When F6 N1 O1 Sb1 (#199) is calculated with the Bethe-Salpeter equation for an X-ray absorption spectrum (on r2SCAN's bands), the cross-section at the first peak of the O K edge by the Bethe-Salpeter equation is 10.4 Mb.
We ran the Bethe-Salpeter equation for an X-ray absorption spectrum (on r2SCAN's bands) on B2 F7 N1 O2 (#15) and found that its cross-section at the first peak of the O K edge by the Bethe-Salpeter equation is 7.72 Mb.
We ran the Bethe-Salpeter equation for an X-ray absorption spectrum (on r2SCAN's bands) on F2 Li4 O2 (#194) and found that its cross-section at the first peak of the O K edge by the Bethe-Salpeter equation is 5.71 Mb.
When Cs2 F10 O2 Sb2 (#10) is calculated with the Bethe-Salpeter equation for an X-ray absorption spectrum (on r2SCAN's bands), the cross-section at the first peak of the O K edge by the Bethe-Salpeter equation is 5.21 Mb.